DFT results

formula & symmetry & theory & remark & ΔE$_{mix}$ vs. Imm2 Hf$_{2}$NbTi$_{2}$C$_{5}$ and Imm2 Hf$_{2}$NbTa$_{2}$C$_{5}$ [meV/atom] \\
\hline
Hf2NbTaTiC5 & Imm2 & DFT-PBE & doubtful: it includes the strain energy of another functional's geometry & -19.37 \\